{"formula": "CaLuPd₂", "sg": "P4/mmm", "case": "hydrogen interstitial defect (Hᵢ)", "xc": "r²SCAN", "binding energy of one added H atom [eV]": 0.53, "volume that one added H atom takes up [Å³]": 2.3, "change of the cell's net moment with one H atom added [μB]": 0.00}
{"formula": "TbZrP₂", "sg": "R-3m", "case": "hydrogen interstitial defect (Hᵢ)", "xc": "r²SCAN", "remark": "4f moments left out", "binding energy of one added H atom [eV]": -0.78, "volume that one added H atom takes up [Å³]": 2.8, "change of the cell's net moment with one H atom added [μB]": 0.00}